Computed values

the aqueous cleavage of the Si-N bond of Si(NH2)3-N(SiH3)2 (a cluster model of silicon nitride) by HF with H3PO4, 3 further explicit waters, etchant at 1 mol/L, its parts already together, a second alternative to the lowest path found, associative path by r2SCAN-D4/SMD//B3LYP-D4 (remark: this method missed its lab check; rough, as a constrained structure stands in for a saddle; ωB97M-V's Si-N barriers are far below those from measured etch rates) → Gibbs energy barrier at 25 °C (largest rise from the reactants or any minimum reached first) 113.5 kJ/mol
Si-O cleavage in Si(CF₃)(OH)₂-OSiH₃, a model cluster for a low-k film or a monolayer of silane, by HF(aq) accompanied by H₃O⁺, 3 further explicit waters, etchant at 1 mol/L, its parts already together, associative path by PBE0-D3(BJ)/SMD//B3LYP-D4 (remark: this method missed its lab check) → Gibbs energy barrier at 25 °C (largest rise from the reactants or any minimum reached first) 44.0 kJ/mol, log10 of the Eyring rate per bond in s⁻¹ (25 °C, 1 mol/L of preassociated etchant) 5.1
water-induced Ge–O bond scission in the SiGe-oxide model cluster Ge(OH)₃-OSiH₃ in aqueous media, no further explicit waters, etchant at 1 mol/L, direct path with no adduct by ωB97M-V/C-PCM//B3LYP-D4 (remark: this method missed its lab check) → Gibbs energy barrier at 25 °C (largest rise from the reactants or any minimum reached first) 103.1 kJ/mol, log10 of the Eyring rate per bond in s⁻¹ (25 °C, in pure water) -5.3
Si–Si bond-breaking reaction of NH₄⁺/F⁻ with SiH₂F-SiH₃, a cluster model for silicon, in water, 3 further explicit waters, etchant at 1 mol/L, its parts already together, an alternative to the lowest path found, associative path by PBE0-D3(BJ)/SMD//B3LYP-D4 (remark: this method missed its lab check; rough, as a constrained structure stands in for a saddle) → Gibbs energy barrier at 25 °C (largest rise from the reactants or any minimum reached first) 67.9 kJ/mol
aqueous reaction Zr(OH)₃-NH₂ + F⁻ (Zr–N cleavage, cluster model of an oxidized Zr nitride surface), 3 further explicit waters, etchant at 1 mol/L, a path on which the metal first binds the new group by ωB97M-V/SMD//B3LYP-D4 (remark: this method missed its lab check; the metal has fewer neighbors than in many solids, so may react far more easily than its film; the metal may hold too few waters; ωB97M-V's barriers on metals are below measured ones) → Gibbs energy barrier at 25 °C (largest rise from the reactants or any minimum reached first) 38.4 kJ/mol, log10 of the Eyring rate per bond in s⁻¹ (25 °C, 1 mol/L of etchant) 6.1
aqueous-phase scission of the silicon–oxygen bond in Si(OSiH₃)(OH)F-OSiH₃ (a molecular model for SiO₂) by the H₂PO₄⁻ ion, 3 further explicit waters, etchant at 1 mol/L, associative path by PBE0-D3(BJ)/SMD//B3LYP-D4 (remark: this method missed its lab check) → Gibbs energy barrier at 25 °C (largest rise from the reactants or any minimum reached first) 37.2 kJ/mol, log10 of the Eyring rate per bond in s⁻¹ (25 °C, 1 mol/L of etchant) 6.3
the aqueous cleavage of the Si-C bond of Si(OH)3-CF3 (a cluster model of a low-k film, as made or after a plasma) by HF, 3 further explicit waters, etchant at 1 mol/L, associative path by ωB97M-V/C-PCM//B3LYP-D4 (remark: this method missed its lab check) → Gibbs energy barrier at 25 °C (largest rise from the reactants or any minimum reached first) 85.9 kJ/mol, log10 of the Eyring rate per bond in s⁻¹ (25 °C, 1 mol/L of etchant) -2.3
the aqueous cleavage of the Ge-Ge bond of GeH2(GeH3)-GeH3 (a cluster model of germanium) by OH⁻, 4 further explicit waters, etchant at 1 mol/L, direct path with no adduct by ωB97M-V/SMD//B3LYP-D4 (remark: this method missed its lab check; ωB97M-V's barriers for Ge and SiGe are far above those from measured etch rates) → Gibbs energy barrier at 25 °C (largest rise from the reactants or any minimum reached first) 109.4 kJ/mol, log10 of the Eyring rate per bond in s⁻¹ (25 °C, 1 mol/L of etchant) -6.4, log10 of the second-order Eyring rate constant per bond in L mol⁻¹ s⁻¹ (25 °C, dilute limit) -6.4
the aqueous cleavage of the Ge-Ge bond of Ge(GeH3)(OH)2-GeH3 (a cluster model of germanium) by water, no further explicit waters, etchant at 1 mol/L, direct path with no adduct by PBE0-D3(BJ)/SMD//B3LYP-D4 (remark: this method missed its lab check; ωB97M-V's barriers for Ge and SiGe are far above those from measured etch rates) → Gibbs energy barrier at 25 °C (largest rise from the reactants or any minimum reached first) 163.3 kJ/mol, log10 of the Eyring rate per bond in s⁻¹ (25 °C, in pure water) -15.8
the aqueous cleavage of the Si-N bond of SiF3-NHSiF3 (a cluster model of silicon nitride) by acid hydrolysis with H3O⁺, 3 further explicit waters, etchant at 1 mol/L, associative path by PBE0-D3(BJ)/SMD//B3LYP-D4 (remark: this method missed its lab check; probably too high, as the hydronium must stay beside the bond; ωB97M-V's Si-N barriers are far below those from measured etch rates) → Gibbs energy barrier at 25 °C (largest rise from the reactants or any minimum reached first) 46.4 kJ/mol, log10 of the Eyring rate per bond in s⁻¹ (25 °C, 1 mol/L of etchant) 4.7
In–O bond cleavage by F⁻ in the indium silicate cluster model In(OH)₂(H₂O)-OSi(OH)₃ in aqueous solution, 3 further explicit waters, etchant at 1 mol/L, a path on which the metal first binds the new group by ωB97M-V/SMD//B3LYP-D4 (remark: this method missed its lab check; the metal has fewer neighbors than in many solids, so may react far more easily than its film; the metal may hold too few waters; ωB97M-V's barriers on metals are below measured ones; forms with a further bridge, which can be much lower, were left out) → Gibbs energy barrier at 25 °C (largest rise from the reactants or any minimum reached first) 29.5 kJ/mol, log10 of the Eyring rate per bond in s⁻¹ (25 °C, 1 mol/L of etchant) 7.6
hydrolytic cleavage of the titanium–oxygen bond of the TiO₂ model compound Ti(OH)₃-OTi(OH)₃ by H₃O⁺ in aqueous acid, 3 further explicit waters, etchant at 1 mol/L, hydrolysis by PBE0-D3(BJ)/SMD//B3LYP-D4 (remark: this method missed its lab check; the metal has fewer neighbors than in many solids, so may react far more easily than its film; the metal may hold too few waters; ωB97M-V's barriers on metals are below measured ones; forms with a further bridge, which can be much lower, were left out) → Gibbs energy barrier at 25 °C (largest rise from the reactants or any minimum reached first) 52.7 kJ/mol, log10 of the Eyring rate per bond in s⁻¹ (25 °C, 1 mol/L of etchant) 3.6
the aqueous oxidation of the Si-H bond of SiH(SiH3)(OH)-H (a cluster model of silicon) by H2O2, 3 further explicit waters, etchant at 1 mol/L, multistep oxidation by DLPNO-CCSD(T)/CBS//B3LYP-D4 plus ωB97M-V/SMD solvation (remark: this method missed its lab check) → Gibbs energy barrier at 25 °C (largest rise from the reactants or any minimum reached first) 123.9 kJ/mol, log10 of the Eyring rate per bond in s⁻¹ (25 °C, 1 mol/L of etchant) -8.9
the aqueous cleavage of the Si-Si bond of SiH3-SiH3 (a cluster model of silicon) by NH2O⁻, 3 further explicit waters, etchant at 1 mol/L, associative path by r2SCAN-D4/SMD//B3LYP-D4 (remark: this method missed its lab check) → Gibbs energy barrier at 25 °C (largest rise from the reactants or any minimum reached first) 52.1 kJ/mol, log10 of the Eyring rate per bond in s⁻¹ (25 °C, 1 mol/L of etchant) 3.7
the aqueous oxidation of the Si-Ge bond of SiH2(GeH3)-GeH3 (a cluster model of SiGe) by HO2⁻, no further explicit waters, etchant at 1 mol/L, an alternative to the lowest path found, multistep oxidation by ωB97M-V/SMD//B3LYP-D4 (remark: this method missed its lab check; rough, as a constrained structure stands in for a saddle; with so few waters the barrier may be far off; ωB97M-V's barriers for Ge and SiGe are far above those from measured etch rates) → Gibbs energy barrier at 25 °C (largest rise from the reactants or any minimum reached first) 45.0 kJ/mol
hydrolysis of Si(OH)₃–GeH₃ (a cluster mimicking SiGe) at the Si–Ge bond promoted by H₃PO₄(aq), 3 further explicit waters, etchant at 1 mol/L, associative path by ωB97M-V/SMD//B3LYP-D4 (remark: this method missed its lab check; ωB97M-V's barriers for Ge and SiGe are far above those from measured etch rates) → Gibbs energy barrier at 25 °C (largest rise from the reactants or any minimum reached first) 89.7 kJ/mol, log10 of the Eyring rate per bond in s⁻¹ (25 °C, 1 mol/L of etchant) -2.9, log10 of the second-order Eyring rate constant per bond in L mol⁻¹ s⁻¹ (25 °C, dilute limit) -2.9
reaction in which the OH⁻ anion, accompanied by the N(CH₃)₄⁺ cation, splits the Si–O bond of Si(CH₃)₂(OH)–OSi(OH)₃ (a cluster model of a low-permittivity organosilicate) in water, 3 further explicit waters, etchant at 1 mol/L, its parts already together, associative path by ωB97M-V/SMD//B3LYP-D4 (remark: this method missed its lab check) → Gibbs energy barrier at 25 °C (largest rise from the reactants or any minimum reached first) 82.4 kJ/mol, log10 of the Eyring rate per bond in s⁻¹ (25 °C, 1 mol/L of preassociated etchant) -1.6
the aqueous cleavage of the Ge-Si bond of GeH2F-SiH3 (a cluster model of SiGe) by HF2⁻, 3 further explicit waters, etchant at 1 mol/L, an alternative to the lowest path found, direct path with no adduct by DLPNO-CCSD(T)/CBS//B3LYP-D4 plus ωB97M-V/SMD solvation (remark: this method missed its lab check; ωB97M-V's barriers for Ge and SiGe are far above those from measured etch rates) → Gibbs energy barrier at 25 °C (largest rise from the reactants or any minimum reached first) 168.6 kJ/mol
Si–Si hydrolysis of SiHF₂-SiH₃ (silicon cluster model, aqueous, NH₃-assisted), 3 further explicit waters, etchant at 1 mol/L, an alternative to the lowest path found, associative path by ωB97M-V/C-PCM//B3LYP-D4 (remark: this method missed its lab check) → Gibbs energy barrier at 25 °C (largest rise from the reactants or any minimum reached first) 54.1 kJ/mol
aqueous-phase oxidation of GeH₂(SiH₃)-SiH₃ (a model cluster for SiGe) with H₂O₂ at the Ge-Si bond, 4 further explicit waters, etchant at 1 mol/L, multistep oxidation by PBE0-D3(BJ)/SMD//B3LYP-D4 (remark: this method missed its lab check; ωB97M-V's barriers for Ge and SiGe are far above those from measured etch rates) → Gibbs energy barrier at 25 °C (largest rise from the reactants or any minimum reached first) 107.2 kJ/mol, log10 of the Eyring rate per bond in s⁻¹ (25 °C, 1 mol/L of etchant) -6.0
cleavage of the W–O bond by H₃PO₄ in water for the WO₂(OH)-OWO₂OH cluster model of WO₃, no further explicit waters, etchant at 1 mol/L, an alternative to the lowest path found, a path on which the metal first binds the new group by ωB97M-V/C-PCM//B3LYP-D4 (remark: this method missed its lab check; the metal has fewer neighbors than in many solids, so may react far more easily than its film; the metal may hold too few waters; ωB97M-V's barriers on metals are below measured ones; forms with a further bridge, which can be much lower, were left out) → Gibbs energy barrier at 25 °C (largest rise from the reactants or any minimum reached first) 63.0 kJ/mol
the aqueous oxidation of the Ge-Ge bond of GeHF2-GeH3 (a cluster model of germanium) by HO2⁻, 3 further explicit waters, etchant at 1 mol/L, an alternative to the lowest path found, multistep oxidation by r2SCAN-D4/SMD//B3LYP-D4 (remark: this method missed its lab check; rough, as a constrained structure stands in for a saddle; ωB97M-V's barriers for Ge and SiGe are far above those from measured etch rates) → Gibbs energy barrier at 25 °C (largest rise from the reactants or any minimum reached first) 75.6 kJ/mol
reaction of the SiGe model cluster SiH(GeH₃)₂-GeH₃ with HF₂⁻ and NH₄⁺ in water that breaks the Si–Ge bond, 3 further explicit waters, etchant at 1 mol/L, its parts already together, an alternative to the lowest path found, associative path by PBE0-D3(BJ)/SMD//B3LYP-D4 (remark: this method missed its lab check; ωB97M-V's barriers for Ge and SiGe are far above those from measured etch rates) → Gibbs energy barrier at 25 °C (largest rise from the reactants or any minimum reached first) 110.1 kJ/mol
the aqueous oxidation of the Si-H bond of Si-H on the dimer of a nine-atom cage cut from Si(100) and capped with H (a cluster model of silicon) by ClO⁻, 3 further explicit waters, etchant at 1 mol/L, an alternative to the lowest path found, one-step oxidation by PBE0-D3(BJ)/SMD//B3LYP-D4 (remark: this method missed its lab check; only the oxidant's O transfer was searched, and its Cl transfer may be much faster) → Gibbs energy barrier at 25 °C (largest rise from the reactants or any minimum reached first) 73.4 kJ/mol
the aqueous oxidation of the Si-Sb bond of Si(OH)3-SbH2 (a cluster model of antimony-doped silicon) by peracetic acid, 3 further explicit waters, etchant at 1 mol/L, one-step oxidation by LC-ωPBE-D3(BJ)/SMD//B3LYP-D4 (remark: this method missed its lab check) → Gibbs energy barrier at 25 °C (largest rise from the reactants or any minimum reached first) 77.7 kJ/mol, log10 of the Eyring rate per bond in s⁻¹ (25 °C, 1 mol/L of etchant) -0.8
Si(GeH₃)(OH)F-GeH₃ + HO₂⁻ reaction in aqueous solution (Si–Ge bond oxidation, SiGe cluster model), 3 further explicit waters, etchant at 1 mol/L, multistep oxidation by LC-ωPBE-D3(BJ)/SMD//B3LYP-D4 (remark: this method missed its lab check; ωB97M-V's barriers for Ge and SiGe are far above those from measured etch rates) → Gibbs energy barrier at 25 °C (largest rise from the reactants or any minimum reached first) 69.9 kJ/mol, log10 of the Eyring rate per bond in s⁻¹ (25 °C, 1 mol/L of etchant) 0.5
oxidation of the Si-Si linkage in SiH₂(SiH₃)-SiH₃ (a molecular model of silicon) in aqueous media with H₂O₂ as the oxidant, 1 further explicit water, etchant at 1 mol/L, an alternative to the lowest path found, one-step oxidation by LC-ωPBE-D3(BJ)/SMD//B3LYP-D4 (remark: this method missed its lab check) → Gibbs energy barrier at 25 °C (largest rise from the reactants or any minimum reached first) 158.7 kJ/mol
wet-etch step in which aqueous NH₂O⁻ cleaves the Ge-H bond of the Ge cluster model GeH₂(GeH₃)-H, 3 further explicit waters, etchant at 1 mol/L, associative path by LC-ωPBE-D3(BJ)/SMD//B3LYP-D4 (remark: this method missed its lab check; ωB97M-V's barriers for Ge and SiGe are far above those from measured etch rates) → Gibbs energy barrier at 25 °C (largest rise from the reactants or any minimum reached first) 127.2 kJ/mol, log10 of the Eyring rate per bond in s⁻¹ (25 °C, 1 mol/L of etchant) -9.5
Si–Si bond-breaking reaction in H2O solution between the NH₂O⁻ anion and an edge SiHF-Si unit of the H-saturated Si10 cage representing a silicon (100) facet, 3 further explicit waters, etchant at 1 mol/L, an alternative to the lowest path found, associative path by PBE0-D3(BJ)/SMD//B3LYP-D4 (remark: this method missed its lab check; rough, as a constrained structure stands in for a saddle) → Gibbs energy barrier at 25 °C (largest rise from the reactants or any minimum reached first) 64.9 kJ/mol
the aqueous oxidation of the Ge-H bond of GeH(SiH3)2-H (a cluster model of SiGe) by H2O2 with HF, 3 further explicit waters, etchant at 1 mol/L, its parts already together, one-step oxidation by LC-ωPBE-D3(BJ)/SMD//B3LYP-D4 (remark: this method missed its lab check; B3LYP-D4 and ωB97M-V disagree, so the saddle may be misplaced; ωB97M-V's barriers for Ge and SiGe are far above those from measured etch rates) → Gibbs energy barrier at 25 °C (largest rise from the reactants or any minimum reached first) 167.3 kJ/mol, log10 of the Eyring rate per bond in s⁻¹ (25 °C, 1 mol/L of preassociated etchant) -16.5
Si–Si bond of the Si cluster SiF₃–SiH₃ oxidized by aqueous H₂O₂ in the presence of F⁻, 3 further explicit waters, etchant at 1 mol/L, its parts already together, multistep oxidation by ωB97M-V/SMD//B3LYP-D4 (remark: this method missed its lab check) → Gibbs energy barrier at 25 °C (largest rise from the reactants or any minimum reached first) 62.4 kJ/mol, log10 of the Eyring rate per bond in s⁻¹ (25 °C, 1 mol/L of preassociated etchant) 1.9
the aqueous cleavage of the Si-Si bond of Si(OH)2-Si on an edge of a ten-atom cage cut from silicon and capped with H, as on a (100) face (a cluster model of silicon) by F⁻ with NH4⁺, 3 further explicit waters, etchant at 1 mol/L, its parts already together, associative path by r2SCAN-D4/SMD//B3LYP-D4 (remark: this method missed its lab check) → Gibbs energy barrier at 25 °C (largest rise from the reactants or any minimum reached first) 35.2 kJ/mol, log10 of the Eyring rate per bond in s⁻¹ (25 °C, 1 mol/L of preassociated etchant) 6.6